Calculated properties

DD-PBE0 predicts that a peroxide O-O bond arising from self-trapping of holes (net charge +2) in InGaZnO4 glass cooled at 270 K ps⁻¹ (Fermi level at the conduction band minimum, against the perfect film) (remark: a learned potential made the glass; not checked against measurements, and a related check on crystals missed) has a standard deviation over sites at the top of the valence band of the formation energy (charge +2) of 0.16 eV.